Computed values

crystal; method; remark; ΔrH(298 K) [kJ/mol]
gas-phase reaction SiH3Br → SiH2 + HBr; r2SCAN+rVV10//PBE0-D3(BJ); not checked against measurements; 332.2